DFT results

At the MS2 level, Y₃Cu (P4/mmm) shows a density of states within about 0.2 eV of the Fermi level of 1.422 states/eV per atom and a mean Fermi velocity of 2.331 10⁵ m/s.